According to r2SCAN, Ni2P2Y [P-3m1] (on the lattice of ScNi2P2) has a resistivity from phonons at 300 K (in the basal plane) of 19.53 μΩ cm, a resistivity from phonons at 300 K (along c) of 23.00 μΩ cm, an electron-phonon coupling constant λ of 0.429 and an electrons' mean free path at 300 K of 6.533 nm.

At the r2SCAN level, Al2AsIn3N2P2 [Cm] shows a mean distance from N to its nearest neighbour of 1.962 Å and a mean distance from As to its nearest neighbour of 2.441 Å.

According to PBEsol, InAl3BAs5 [R3m] has a formation energy of -0.14 eV/atom.

At the mBJ level, KInO2 [P-3m1] shows a theoretical band gap of 4.25 eV.